Calculated properties

[r²SCAN+rVV10] Y2AuCuSi2 (space group P-6m2): density of states within about 0.4 eV of the Fermi energy = 0.420 states/eV per atom
[DFT-PBEsol] Zr2VFe3 (space group P63/mmc), (10-10) surface, 13.0 Å film (remark: doubtful): density of states within about 0.2 eV of the Fermi energy = 1.170 states/eV per atom, spin polarization near EF = -12.30 %, largest on-site spin moment = 1.909 Bohr magnetons
[DFT-PBEsol] Ta2WB2, (100) film, about 12 Å thick (on the ordered crystal's own axes): E_vac − EF = 4.36 eV
[PET-OMAD-S (machine-learned potential)] HfTa2N (space group P4/nmm), (100) facet, 9.8 Å thick film: surface energy σ = 2.56 J m-2
[MACE-MPA-0 (machine-learned potential)] SrBiO2Cl (space group P21/m): modulus of rigidity (Hill average) = 17.19 GPa, Young's modulus E in the Hill approximation = 44.59 GPa, Poisson's ratio νH in the Hill approximation = 0.297, longitudinal wave speed cL in a polycrystal = 3.328 km s⁻¹, isotropic aggregate VS = 1.788 km s⁻¹, θD from elastic constants = 210.6 K
[PBEsol+DMFT] W2CrSe4Te2 (space group P3m1), arsenic-for-selenium substitution (As_Se) (site 1 of 4), 1 in every 16 substituted: largest long-lived d-shell local moment in the paramagnetic state = 3.083 Bohr magnetons, max. d-shell μ_inst = 3.391 Bohr magnetons
[r²SCAN+rVV10] FeSeS (space group P21/c): calculated band gap = 1.04 eV
[DFT-r2SCAN] Ba2Mg3Pt2 (space group C2/m), (110) facet, 4.0 Å thick film: calculated band gap = 0.00 eV
[DFT-HSE06] ScSbTe (space group I4/mmm), (100) facet, 6.2 Å thick film: calculated band gap = 0.00 eV
[PET-OMat-S+D3(BJ) (machine-learned potential)] Pt4Ag2Se3S3 (space group P3m1): modulus of rigidity (Hill average) = 25.88 GPa, Young's modulus E in the Hill approximation = 69.95 GPa, highest Γ-point phonon frequency of the simulation cell = 333.3 cm-1, formation energy referenced to the P-3m1 phases of Pt2AgSe3 and Pt2AgS3 = 6.954 meV per atom, Poisson's ratio νH in the Hill approximation = 0.351, longitudinal wave speed cL in a polycrystal = 3.404 km s⁻¹
[DFT-PBEsol] HfMnPd6 (space group P4/mmm): density of states within about 0.4 eV of the Fermi energy = 0.705 states/eV per atom, spin polarization near EF = 15.12 %, largest on-site spin moment = 3.936 Bohr magnetons
[DFT-HSE06] Sr2CaBN3 (space group P4/mmm), (110) facet, 5.2 Å thick film: calculated Eg (direct) = 1.827 eV
[DFT-PBEsol] MnNiSn (space group F-43m): single-crystal elastic constant C12 = 82.06 GPa, single-crystal elastic constant C44 = 44.49 GPa, largest on-site spin moment = 3.262 Bohr magnetons, Poisson's ratio νH in the Hill approximation = 0.324, longitudinal wave speed cL in a polycrystal = 4.631 km s⁻¹, isotropic aggregate VS = 2.362 km s⁻¹
[DFT-r2SCAN] HfTi3O8 (space group Immm): ΔEf = -3.41 eV/atom
[DFT (LDA)] Y5ZrN6 (space group C2/m), O substituting for N (site 1 of 2), 1 in 18: density of states within about 0.4 eV of the Fermi energy = 0.155 states/eV per atom
[DFT (LDA)] LaCuS2 (space group P3m1), (11-20) surface, 12.1 Å film: calculated band gap = 1.43 eV